When Sn7C (P-43m) (+4.5% shear strain between [001] and [110]) is calculated with PET-MAD-S 1.6 (machine-learned potential), the lowest optical-branch frequency at the BZ center (negative for an imaginary mode) is 50.39 cm-1. We ran DFT-PBEsol on HfTiO4 (P21/m) and found that its lowest optical-branch frequency at the BZ center (negative for an imaginary mode) is 62.07 cm-1. In the lab, AgAlS2 (chalcopyrite, I-42d) at ambient pressure shows a refractive index of 2.3. When silver aluminum sulfide (Pna2_1, No. 33) (P = 6 GPa) is calculated with DFT-r2SCAN, the lowest optical-branch frequency at the BZ center (negative for an imaginary mode) is 29.61 cm-1, the mean clamped-ion dielectric constant is 5.417 and the long-wavelength refractive index n∞ averaged over polarisation directions is 2.327. We ran SevenNet-l3i5 (machine-learned potential) on Nb2MoCo (P4/mmm) and found that its lowest optical-branch frequency at the BZ center (negative for an imaginary mode) is 51.90 cm-1. When PbSnSSe (R3m, No. 160) (P = 2 GPa) is calculated with DFT-PBEsol, the lowest optical-branch frequency at the BZ center (negative for an imaginary mode) is 46.20 cm-1. We ran MACE-MPA-0+D3(BJ) (machine-learned potential) on La2AlInO6 (P2_1/c, No. 14) and found that its lowest optical-branch frequency at the BZ center (negative for an imaginary mode) is 91.01 cm-1. When CsMg4PAs2 (P4/mmm) is calculated with HISS, the lowest optical-branch frequency at the BZ center (negative for an imaginary mode) is 38.55 cm-1. When monoclinic nitrogen dioxide (P = 6 GPa) is calculated with PBEsol+D3, the lowest optical-branch frequency at the BZ center (negative for an imaginary mode) is 69.84 cm-1. When Y6C3Se2S (C2/m, No. 12) (P = 1.5 GPa) is calculated with DFT-HSE06, the lowest optical-branch frequency at the BZ center (negative for an imaginary mode) is 126.0 cm-1. When Re3Si4 (I4/mmm, No. 139) (at the lattice parameters of Mn3Si4) is calculated with DFT-PBEsol, the lowest optical-branch frequency at the BZ center (negative for an imaginary mode) is 115.1 cm-1. When B2NP (R3m, No. 160) (biaxially strained by +1.5% in the (0001) plane, cell otherwise fixed) is calculated with SevenNet-l3i5 (machine-learned potential), the lowest optical-branch frequency at the BZ center (negative for an imaginary mode) is 178.0 cm-1. When CdSbO2I (P2_1/m, No. 11) is calculated with AM05, the lowest optical-branch frequency at the BZ center (negative for an imaginary mode) is 50.99 cm-1. We ran MACE-MPA-0 (machine-learned potential) on Gd3ScN (Pm-3m, No. 221) and found that its lowest optical-branch frequency at the BZ center (negative for an imaginary mode) is 84.46 cm-1. We ran DFT-PBEsol on In7P2As2Sb3 (R3m, No. 160) (uniaxial strain ε = -1.2% along [0001]) and found that its lowest optical-branch frequency at the BZ center (negative for an imaginary mode) is 21.42 cm-1. We ran DFT-HSE06 on Z phase (TaCrN) and found that its lowest optical-branch frequency at the BZ center (negative for an imaginary mode) is 113.6 cm-1. We ran r2SCAN+D3(BJ) on K2Na2SiO4 (C2/m, No. 12) and found that its lowest optical-branch frequency at the BZ center (negative for an imaginary mode) is -309.8 cm-1. We ran MACE-MPA-0 (machine-learned potential) on MoCo4 (I4/m, No. 87) and found that its lowest optical-branch frequency at the BZ center (negative for an imaginary mode) is 125.0 cm-1. When Si2ClF5 (I4mm) is calculated with SevenNet-0 (machine-learned potential) (remark: doubtful: it relaxed to a cell whose proportions differ from the given one's by over 8%), the lowest optical-branch frequency at the BZ center (negative for an imaginary mode) is -117.3 cm-1. We ran PET-OMAD-S (machine-learned potential) on copper aluminum ditelluride (R3m, No. 160) and found that its lowest optical-branch frequency at the BZ center (negative for an imaginary mode) is 37.99 cm-1. When MgTiRu2 (P4/mmm, No. 123) is calculated with PET-OMat-S (machine-learned potential), the lowest optical-branch frequency at the BZ center (negative for an imaginary mode) is 133.7 cm-1. We ran MACE-MPA-0 (machine-learned potential) on Hg4SSe3 (R3m) (on the lattice of Cd4SSe3) and found that its lowest optical-branch frequency at the BZ center (negative for an imaginary mode) is 16.62 cm-1. We ran DFT-r2SCAN on Ag2Pt3Zn (P4/mmm) and found that its lowest optical-branch frequency at the BZ center (negative for an imaginary mode) is 48.65 cm-1. When Co5Al4Si (P4/mmm, No. 123) is calculated with MACE-MPA-0 (machine-learned potential), the lowest optical-branch frequency at the BZ center (negative for an imaginary mode) is 101.2 cm-1. We ran DFT-r2SCAN on Na2LiRhH6 (P-3m1, No. 164) (under biaxial strain of -1.6% in the (0001) plane) and found that its lowest optical-branch frequency at the BZ center (negative for an imaginary mode) is 138.8 cm-1.